| Formula | Case | Theory | Remark | Interatomic distance from the attacked In center to the leaving-group O [Å] | Distance between the attacked In and the O of the molecule [Å] | Interatomic distance between the reacting molecule's O and the migrating H [Å] | Distance between the leaving-group oxygen and the transferring hydrogen [Å] |
|---|---|---|---|---|---|---|---|
| amorphous In2O3 | reaction In-O + CH3OH → In-OCH3 + H-O of one molecule with one In-O bond, at one 2.23 Å bond picked for a low transition state, with the attacked In bonded to 5 O, and the leaving O to 4 In at angles of 95°, 109° and 111° to the bond, in the product | r2SCAN+rVV10 | a learned potential made the glass; other bonds change too; the molecule falls apart with no barrier | 3.48 | 2.11 | 1.41 | 1.02 |